Simulation summary

Q: What does DFT (PBE) give for GaScO3 (R-3, no. 148)?
A: The theoretical band gap is 4.1 eV.